First-principles data

At the LAK on r²SCAN geometries level, a Ga atom (neighbours O at 1.86, 1.89 and 1.92 Å; H at 1.54 Å; nearest metal Ga at 2.75 Å; 1.54 Å from the defect) at an O vacancy holding one H (charge -1; as H on metal; the missing O was bonded to 3 In and 1 Ga; nearest metals Ga at 1.9 Å, In at 2.6 Å, In at 2.7 Å, In at 3.1 Å and Ga at 3.2 Å) in amorphous InGaZnO4 of low density (5.53 g/cm³) (remark: such values missed their lab check; a learned potential made the glass; metals trap two of the electrons, and in HSE06 such forms are almost never as stable as charge +1; includes a lasting rearrangement of the glass) shows a quadrupole coupling C_Q of ⁷¹Ga of -33.6 MHz and a field-gradient asymmetry η of 0.42.

According to r²SCAN ΔSCF, a C_{Si}-Li_{i} pair in alpha-quartz SiO2 [P3221, #154] (charge +1, atom: C with 4 O at 1.37 to 1.43 Å, part of the defect) (remark: such values missed their lab check) has a core-level C 1s binding-energy shift (relative to C on Si's site at charge 0) of 1.16 eV, an initial-state part of the C 1s shift (relative to C on Si's site at charge 0) of 1.22 eV and a final-state (screening) part of the C 1s shift (relative to C on Si's site at charge 0) of -0.06 eV.

At the r²SCAN+rVV10 level, a surface Hf atom (bonded to 4 O and 4 F; 2.4 Å below the adsorbate-free surface's top heavy atom; one of 3 alike) beside intact adsorbed SiMe3(NMe2) on fluorinated monoclinic HfO2(-111) surface (18.3 F/nm²) (coverage 0.76 per nm²) (remark: the surface is metastable, as it has a lower form; a bond of the surface opens) shows a shortest bond length Hf-O of 2.03 Å, a longest bond length Hf-O of 2.17 Å, a shortest bond length Hf-F of 2.07 Å and a longest bond length Hf-F of 2.27 Å.